DFT results

ordered Cd0.25Hg0.25Zn0.5Se [P3m1], under an applied pressure of 6 GPa; DFT-HSE06; relative change in volume ΔV/V_0: -8.684 %
SiGe4C [P3m1], under an applied pressure of 6 GPa; DFT-r2SCAN; relative change in volume ΔV/V_0: -5.678 %
AlB4N5 [R3m], under an applied pressure of 15 GPa; DFT-r2SCAN; relative change in volume ΔV/V_0: -4.139 %
Ge2SiC [P-4m2], under an applied pressure of 3 GPa; DFT-r2SCAN; relative change in volume ΔV/V_0: -2.447 %